Calculations on Ca7Si16O39 in #147 with r2SCAN, of the electrons alone, at long wavelengths yield a birefringence of 0.095 and a refractive index of 1.503. With r2SCAN+D4, we obtain for TeSe in #154 a density of 5.54 g/cm³ and an energy above competing phases of 0 meV/atom.